4H-SiC, doped with 10^18.55 cm⁻³ B, grown at 2000 °C with anion share 1 was studied in HSE06 defect energies in mass action, where its log₁₀(p/cm⁻³) equals 17.26, its log₁₀ of the concentration of compensating charges in cm⁻³ equals 14.46 and its solute supersaturation Δμ equals -0.482 eV.